Task: estimate the r²SCAN result for InP (F-43m) with Sn on 1.56% of the In sites (3.1×10²⁰ cm⁻³) (periodic array of neutral dopants, at the undoped r2SCAN+rVV10 lattice, no spin-orbit coupling) (remark: not checked against measurements).
Answer: EF relative to the CB edge (undoped host, rigid bands, equal number of added electrons) 0.819 eV and DOS(EF) of the pristine host under equivalent rigid-band electron doping 2.4e+21 per eV per cm³

Task: estimate the LAK on r²SCAN geometries result for P63mc 4H-SiC with 2.78% Sb occupancy of the Si sublattice (1.3×10²¹ cm⁻³) (periodic neutral impurity centers of 3m symmetry, pseudo-cubic site with a first shell of 4 C, pristine r2SCAN lattice vectors, non-SOC calculation) (remark: not checked against measurements; another form is close in energy, and other methods may prefer it).
Answer: electron Fermi energy (EF − Ec) with the donors replaced by host atoms and their electrons compensated by jellium 0.372 eV

Q: What does LAK on r²SCAN geometries give for P63mc 4H-SiC with 2.78% P occupancy of the Si sublattice (1.3×10²¹ cm⁻³) (periodic neutral impurity centers of 3m symmetry, pseudo-cubic site with a first shell of 4 C, pristine r2SCAN lattice vectors, non-SOC calculation) (remark: not checked against measurements; another form is close in energy, and other methods may prefer it)?
A: The electron Fermi energy (EF − Ec) with the donors replaced by host atoms and their electrons compensated by jellium is 0.372 eV.

Task: estimate the r²SCAN result for Si (Fd-3m) with Bi on 0.463% of the Si sites (2.3×10²⁰ cm⁻³) (periodic array of neutral dopants, at the undoped r2SCAN lattice, no spin-orbit coupling) (remark: not checked against measurements).
Answer: EF − EC 0.121 eV

Q: What does HSE06 on r²SCAN geometries give for InGaZnO4 (R3m) with Sn on 11.1% of the Ga sites (1.4×10²¹ cm⁻³) (crystal with Ga and Zn in separate layers, periodic array of neutral dopants, at the undoped r2SCAN lattice, no spin-orbit coupling) (remark: not checked against measurements)?
A: The EF − EC is 1.319 eV.

Q: What does LAK on r²SCAN geometries give for P-substituted SnO2 (P42/mnm, Sn-site dopant fraction x = 6.25%, N_P = 1.7×10²¹ cm⁻³) (periodic dopants in the neutral charge state, lattice vectors of the r2SCAN-relaxed undoped host, spin-orbit effects omitted) (remark: not checked against measurements; the Fermi level is uncertain)?
A: The EF − EC is 1.577 eV.

Q: What does TASK on r²SCAN geometries give for 4H-SiC (P63mc) doped with 3.8×10²⁰ cm⁻³ As (0.781% of the Si sublattice) (periodic neutral impurity centers of 3m symmetry, pseudo-cubic site with a first shell of 4 C, pristine r2SCAN lattice vectors, non-SOC calculation) (remark: not checked against measurements; another form is close in energy, and other methods may prefer it; the Fermi level is uncertain)?
A: The EF − EC is 0.240 eV.

Q: What does TASK on r²SCAN geometries give for SiGe (F-43m) with P on 0.926% of the Ge sites (2.2×10²⁰ cm⁻³) (ordered alloy, periodic array of neutral dopants, at the undoped r2SCAN lattice, no spin-orbit coupling) (remark: not checked against measurements)?
A: The EF relative to the CB edge (undoped host, rigid bands, equal number of added electrons) is 0.104 eV and the DOS(EF) of the pristine host under equivalent rigid-band electron doping is 3.1e+21 per eV per cm³.